First-principles data

At the rev-vdW-DF2//r2SCAN+rVV10 level, the reaction O-SiH(NMe2)2* → O-SiH(NMeCH2)* + HNMe2 (hydrogen transfer between ligands; following O-H* + SiH(NMe2)3 → O-SiH(NMe2)2* + HNMe2; the grafted Si is bonded to one O of the surface) on a-SiO₂ surface, OH coverage 4.1 nm⁻² (1.45 nm² supercell) (remark: not checked against measurements; one patch of a glass that a learned potential made; other bonds change too) shows an energy of reaction to the separated products of 2.77 eV, a ΔE(ads. products), pre-desorption reaction energy of 1.40 eV and a desorption energy of the gas-phase product of 1.37 eV.
At the rev-vdW-DF2 level, W((CH3)3CN)2(N(CH3)2) adsorbed on W(110) shows a max. C-N bond length (adsorbate) of 1.51 Å.
At the optB88-vdW//r2SCAN+rVV10 level, the reaction OH* + H2 → H* + H2O on a-WO₃ surface (4.1 OH nm⁻²) representing the native oxide of tungsten (surface cell area 1.46 nm²) (remark: not checked against measurements; one patch of a glass that a learned potential made) shows a reaction energy between isolated reactants and isolated products of 1.23 eV.
At the CCSD(T)//ωB97X-D3(BJ) level, the gas-phase dissociative electron attachment e⁻ + HNMe2 → NHMe + CH3⁻ (parent molecule: dimethylamine) (remark: not checked against measurements) shows a thermochemical onset at 0 K of 3.36 eV.
According to r2SCAN meta-GGA, a self-supporting film (orientation (110), thickness 0.64 nm) of IrAl in Pm3̄m, No. 221 (3 monolayers, 300 K, transport along [11̄0]) (remark: not checked against measurements) has a width-normalised ballistic conductance for a chemical potential shift of -0.2 eV of 7.19 G₀/nm, a width-normalised ballistic conductance for a chemical potential shift of -0.1 eV of 7.14 G₀/nm, a width-normalised ballistic conductance for a chemical potential shift of +0.1 eV of 6.51 G₀/nm and a width-normalised ballistic conductance for a chemical potential shift of +0.2 eV of 6.54 G₀/nm.
According to DD-PBE0 on HSE06 geometries, the complex formed by a P-for-C substitution and a N-for-C substitution in 4H-SiC (4H polytype, charge +1, spin 1/2, on the hexagonal site of C and the hexagonal site of C, about C1 symmetry, nucleus: C with 4 Si at 1.87 to 1.89 Å, 3.26 Å from the atom with the most spin) (remark: sensitive to the k-mesh; rough, as it's sensitive to the k-mesh) has an A_iso(¹³C) of 24.2 MHz and an axial component b of the carbon-13 hyperfine tensor (A∥ = a + 2b) of 1.64 MHz.
At the transition-state theory on rev-vdW-DF2//r2SCAN+rVV10 level, H2O adsorbed on a full inhibitor layer of benzenethiol (bound by PhSH + OH* → C6H5S* + H2O; 4.2 per nm²) on amorphous HfO₂ with 6.7×10¹⁴ OH/cm² (in-plane cell area 1.19 nm², pressure of the gas 10 Pa) (remark: r2SCAN+rVV10 missed its lab check on layers' densities and losses; one patch of a glass that a learned potential made) shows a log10 θeq of the intact molecule at 250 °C, neglecting reactions of -3.5.
At the DD-PBE0 on HSE06 geometries level, the complex formed by interstitial H and interstitial H in sapphire (Al₂O₃) (charge +1, spin 1/2, about C1 symmetry, nucleus: O with 4 Al at 1.88 to 2.01 Å and 1 H at 1.93 Å, 1.93 Å from the atom with the most spin) (remark: this charge is never the stable one) shows an a_iso(¹⁷O) of -38.1 MHz, an anisotropic ¹⁷O hyperfine coupling constant b (A∥ = a + 2b) of -11.2 MHz, an eQV_zz/h at the ¹⁷O nucleus of 2.20 MHz and a spin density integrated over the atom's Voronoi cell of 0.061 electrons.
At the r2SCAN+rVV10 level, lanthanum- and gadolinium-doped Pca2_1 HfO₂ with the two dopants on 6.25% and 6.25% of the cation sites respectively and 3.12% of the O sites vacant for charge compensation (zero stress, single Hf₂₈La₂Gd₂O₆₂ SQS cell, homogeneous polarization switching with polar and spacer layers interchanged) (remark: includes an atom's hop to another site) shows a mean anion travel with respect to the cation sublattice of 0.496 Å and a path-averaged dynamical charge of the anion of -1.96 e.
According to r2SCAN meta-GGA, an O atom (bonded to 3 Ga; 3.50 Å from the defect) at interstitial H (charge -1; as a hydroxyl; nearest metals In at 2.6 Å, In at 2.8 Å, Ga at 2.9 Å, Ga at 3.0 Å and Ga at 3.4 Å) in In-Ga-O in the amorphous phase (In:Ga at. ratio 1:2) (remark: not checked against measurements; a learned potential made the glass; metals trap two of the electrons, and in HSE06 such forms are almost never as stable as charge +1; without the cell's charged background, about 0.2 eV higher per unit of positive charge; with the core hole its sign may differ) has an O 1s binding energy shift in the initial-state approximation, relative to the O mean in the pristine film of 0.07 eV and a change in the atom's initial-state O 1s binding energy on introducing the defect of -0.10 eV.
According to DFT (PBEsol), the band of the antisymmetric deformation of GeH3 bonded to Si (2 modes per cell) at the reacting site after the step GeH4(g) → GeH3* + H* (at the two atoms of one dimer (bare Si and bare Si)) on clean Si0.5Ge0.5(001)-2×1 (2.5 nm² surface cell) (remark: not checked against measurements; the product may have lower forms; rough, from few k-points) has an infrared intensity per cell, sum of the two in-plane polarizations of 100 km/mol.
At the BEEF-vdW on rescaled rev-vdW-DF2 geometries level, Ru-substituted Al₃Ta(110) (Al-terminated, one Al → Ru, site depth 5.3 Å) (remark: the same calculation in rev-vdW-DF2 missed its lab check on pure metals) shows an energy to replace one aluminum atom with ruthenium using the elemental solids as reservoirs of 0.69 eV.
At the r2SCAN+rVV10 level, a free-standing (110) film of 4 cation layers cut from rutile (P42/mnm) TiO2 (2×1 cell, with 2 × (O replaced by NH) on each face per 38 Å² cell) (remark: not checked against measurements) shows a (d_1,2 − d_bulk)/d_bulk for cation planes numbered from the surface (mean over both sides of the slab) of -0.9 % and a (d_2,3 − d_bulk)/d_bulk for cation planes numbered from the surface (mean over both sides of the slab) of 1.0 %.
At the DFT (PBEsol) level, a single Mo adatom on one layer of pseudomorphic Co on Ru(0001) (remark: the same calculation in r2SCAN+rVV10 missed its lab check on metal adatoms; the added element's arrangement is assumed; one such structure, met by chance) shows an adsorption energy referenced to the free atom, for the incorporated or reconstructed state of -6.318 eV.
According to r2SCAN+rVV10, the etch step (*Si)SiI3 → *SiI + SiI2(g) (SiI2 leaving) on Si(111), with one H on each top Si atom (1.15 nm² cell) (remark: its k-points omit Γ, so the gap may be too wide) has a lowest unoccupied orbital energy ε_LUMO of the slab relative to E_vac (post-step, any volatile product removed) of -3.79 eV.
According to r2SCAN with a full core hole, an O atom (of a hydroxyl; neighbours Zn at 1.98 Å (which has 4 O), In at 2.20 Å (6 O), In at 2.46 Å (6 O); H at 0.980 Å; 0.98 Å from the defect) at interstitial H (charge +1; as a hydroxyl; nearest metals Zn at 2.4 Å, In at 2.7 Å, In at 2.9 Å, Zn at 2.9 Å and In at 2.9 Å) in InGaZnO₄ in the amorphous state (1 eV broadening applied, energy calibrant: measured ZnO peak) (remark: such values missed their lab check; a learned potential made the glass; includes a lasting rearrangement of the glass) has an O K-edge XANES onset energy at σ = 0.25 Mb of 533.61 eV, a centroid energy of the O K-edge absorption spectrum between 528 and 548 eV of 539.23 eV, a X-ray absorption peak energy Ep (O K edge, 1st of 2 peaks) of 536.3 eV and an energy position of oxygen K-edge XANES peak 2 of 2 of 538.2 eV.
According to HSE06 hybrid DFT, N interstitial in an Pt(111)/amorphous HfO₂/Pt(111) stack (separation of 0.9 Å from the electrode's top atomic plane facing interface 1, areal concentration 9.9×10¹³ cm⁻²) (remark: one site in one model; run without spin; not checked against measurements) has a formation energy at the metal gate Fermi level, chemical potential from N₂ molecules of 0.54 eV.
According to CCSD(T)//ωB97X-D3(BJ), the gas-phase dissociative ionization e⁻ + SiFCl → SiF⁺ + Cl + 2 e⁻ (remark: not checked against measurements) has a thermochemical onset at 0 K of 11.97 eV.
According to r2SCAN+rVV10, Hf(MeCp)2Me(OMe) adsorbed on bare Mo(110) (adsorbed without dissociation, 0.65/nm²) (remark: partly dissociated, with a bond stretched by over 18%; at best metastable, as a reacted form is lower in r2SCAN+rVV10) has a Bader net charge on the adsorbed molecule or its fragments of -0.67 e and a change in work function on adsorption (ΔΦ) of -1.60 eV.
At the transition-state theory on rev-vdW-DF2//r2SCAN+rVV10 level, the etch step CH3F(g) → CH3 (on 3 Cu) + F (on 3 Cu) (CH3F breaking its C-F bond) on clean Cu(111) surface (0.88 nm² supercell) (remark: not checked against measurements) shows a log10 of the rate of passing over the activation barrier in s⁻¹ per available site, gas reactant at 1 Torr, 25 °C of -15.3, a log10 of the rate of passing over the activation barrier in s⁻¹ per available site, gas reactant at 1 Torr, 250 °C of -7.0, a log10 of the rate of passing over the activation barrier in s⁻¹ per available site, gas reactant at 1 Torr, 600 °C of -2.2 and a log10 k (k in s⁻¹) at 25 °C, starting from the adsorbed state of -7.5.
According to LAK + Landauer transport, B at the Σ5 (210)[001] symmetric tilt grain boundary in fcc Rh (interstitial, 3.1 solute atoms per nm²) (remark: the same calculation in r2SCAN missed its lab check on pure metals' clean boundaries; may not be converged) has an increase in resistance-area product over the clean boundary of 0.036 fΩ m², a RA product of 0.338 fΩ m², an average reflection probability R of 44.5 % and a Landauer–Büttiker conductance per unit area of 1.316 ×10¹⁵ S/m².
At the HSE06 on r2SCAN geometries level, an In atom (bonded to 6 O; 3.98 Å from the defect) at an O vacancy holding one H (charge +1; as H on metal; the missing O was bonded to 2 In and 2 Zn; nearest metals Zn at 2.0 Å, In at 2.2 Å, In at 2.2 Å, Zn at 2.5 Å and Zn at 3.5 Å) in a-InGaZnO (In:Ga:Zn = 2:1:1) (remark: such values missed their lab check, which had only other elements; a learned potential made the glass) shows an indium-115 quadrupolar coupling C_Q of 213 MHz.
According to DFT (PBEsol), wurtzite Al₀.₇₅Sc₀.₂₅N with silicon substituted on 6.25% of cation sites and a compensating cation-vacancy concentration of 2.08% of cation sites ((0001) film, εxx = εyy = +1%, single SQS cell (Al₃₂Sc₁₂Si₃N₄₈)) (remark: not checked against measurements) has an ε11^S (static, ⊥ c) of 9.96 and a κ33 (static, fixed strain) of 13.83.
At the r2SCAN-D4//ωB97X-D3(BJ) level, the gas-phase dissociation InCl(NMe3) → InCl + NMe3 (remark: not checked against measurements) shows a bond dissociation energy (BDE) at 0 K of 0.62 eV.